{"formula": "tetragonal sodium thioantimonate (Na3SbS4)", "sg": "No. 121", "xc": "r²SCAN", "calculated electronic band gap [eV]": 2.56}